Relaxed structures from a DFT study of Ga on Hf's site next to La on Hf's site in HfZrO4 (Pc); polar orthorhombic phase, Hf and Zr in alternate (001) planes

They can include metastable forms, forms that only their symmetry keeps from distorting, and reference structures, such as a clean host or a free molecule. Many lattices were held, and may come from another functional. Learned potentials proposed many of the starting structures, and made any amorphous part.

A supercell with the defect (1 Ga, 22 Hf, 1 La, 96 O and 24 Zr atoms, charge -2), relaxed in r2SCAN:
144
Lattice="-5.2731 -10.1022 5.0861 -5.25 5.0511 -10.1482 5.2808 -5.0511 -10.1641" pbc="T T T"
Zr -0.129 -1.208 -17.75
O -1.345 -4.833 -16.491
O -1.377 0.196 -16.442
O -0.699 -2.188 -15.913
Hf -2.403 -6.19 -15.238
Hf 0.209 -3.882 -15.236
Hf -2.438 -1.174 -15.207
O -3.828 -5.242 -13.962
O -1.183 -4.84 -13.955
O -3.824 -0.181 -13.951
O -1.193 0.213 -13.943
O -1.903 -7.219 -13.43
O -4.567 -2.896 -13.368
O 0.685 -2.885 -13.413
O -1.945 -2.153 -13.399
O -4.488 -7.881 -13.13
Zr -2.759 -8.92 -12.668
Zr -5.422 -6.175 -12.661
Zr -0.147 -6.237 -12.686
Zr -2.776 -3.863 -12.68
Zr 2.458 -3.835 -12.686
Zr -0.127 -1.156 -12.688
Zr -2.775 1.199 -12.671
O 3.73 -4.99 -11.487
O -4.024 -10.296 -11.391
O -1.368 -9.93 -11.446
O -4.023 -5.241 -11.383
O 1.179 -5.231 -11.394
O -1.415 -4.866 -11.397
O -4.035 -0.197 -11.399
O -1.41 0.187 -11.402
O -0.713 -7.25 -10.864
O -5.966 -2.187 -10.854
O -0.713 -2.188 -10.861
O -5.971 -7.204 -10.808
O -3.339 -2.86 -10.843
O 1.91 -2.872 -10.811
O -3.331 2.161 -10.818
O -3.28 -7.959 -10.742
Hf -2.459 -11.267 -10.182
Hf 0.188 -8.946 -10.182
Hf -2.442 -1.171 -10.153
Hf -5.073 -8.913 -10.145
Hf 2.774 -6.266 -10.138
Hf -2.443 -6.23 -10.118
Hf -5.077 -3.869 -10.138
Hf 0.172 -3.874 -10.141
Hf -5.082 1.171 -10.141
O -1.241 -9.914 -8.971
O -3.852 -10.312 -8.904
O 1.384 -5.28 -8.877
O -3.835 -5.23 -8.878
O -6.467 -4.854 -8.886
O -1.208 -4.856 -8.871
O -3.818 -0.199 -8.879
O -6.455 0.168 -8.882
O -1.179 0.182 -8.897
O 3.94 -4.992 -8.795
O -1.956 -12.273 -8.391
O 0.693 -7.936 -8.37
O 3.341 -7.303 -8.354
O -4.589 -7.913 -8.332
O -7.227 -7.19 -8.309
O -1.94 -7.174 -8.277
O -4.56 -2.884 -8.33
O 0.703 -2.91 -8.308
O -7.177 -2.167 -8.349
O -1.927 -2.164 -8.336
O -4.57 2.138 -8.313
Zr -0.238 -11.187 -7.612
Zr 2.473 -8.952 -7.62
Zr -2.795 -8.93 -7.601
Zr -0.153 -6.255 -7.588
Zr -5.415 -6.222 -7.603
Zr -8.058 -3.857 -7.61
Zr -2.772 -3.867 -7.606
Zr 2.466 -3.924 -7.596
Zr -5.397 -1.181 -7.607
Zr -0.132 -1.186 -7.628
Zr -2.763 1.18 -7.619
O -1.197 -9.524 -6.522
O -4.07 -10.211 -6.392
O -9.208 -5.338 -6.389
O 1.285 -10.306 -6.336
O -4.022 -5.229 -6.33
O 1.244 -5.234 -6.318
O -6.634 -4.825 -6.326
O -1.391 -4.822 -6.324
O -4.005 -0.194 -6.325
O -1.383 0.195 -6.338
O -0.968 -11.9 -5.846
O -3.346 -7.877 -5.765
O 1.916 -7.899 -5.802
O -5.99 -7.242 -5.792
O -3.331 -2.855 -5.78
O 1.918 -2.854 -5.769
O -8.49 -2.786 -5.847
O -0.701 -2.177 -5.784
O -5.919 -2.146 -5.765
O -3.358 2.189 -5.8
O -0.646 -7.117 -5.662
La 0.033 -13.816 -5.068
Hf -5.072 -8.935 -5.099
Hf 0.166 -8.939 -5.098
Hf -7.731 -6.197 -5.08
Hf -2.434 -6.212 -5.072
Hf -5.082 -3.868 -5.077
Hf 0.18 -3.869 -5.068
Hf -2.438 -1.163 -5.072
Ga -2.542 -11.474 -4.85
O -3.813 -10.379 -3.88
O -1.24 -9.893 -3.834
O -3.839 -5.245 -3.815
O -6.455 -4.872 -3.82
O -1.207 -4.842 -3.799
O -3.836 -0.187 -3.798
O -1.208 0.202 -3.819
O -9.064 -5.29 -3.73
O -1.869 -12.365 -3.261
O -4.564 -7.988 -3.261
O -7.185 -7.238 -3.26
O -4.571 -2.889 -3.251
O -1.938 -2.185 -3.288
O -1.964 -7.19 -3.224
O 0.683 -2.885 -3.246
Zr -2.776 -8.945 -2.589
Zr -5.415 -6.255 -2.552
Zr -0.157 -6.237 -2.542
Zr -2.784 -3.877 -2.548
Zr -0.165 -1.175 -2.529
O -4.03 -10.282 -1.29
O -1.412 -9.893 -1.256
O -4.037 -5.26 -1.268
O -1.412 -4.859 -1.249
O -3.357 -7.915 -0.695
O -5.995 -7.247 -0.725
O -3.373 -2.875 -0.736
O -0.727 -2.204 -0.696
Hf -2.465 -11.266 0.01
Hf -5.09 -8.914 0.011
Hf -2.458 -6.235 -0.002
O -3.864 -10.27 1.228
O -3.854 -5.231 1.245
O -4.62 -7.922 1.884
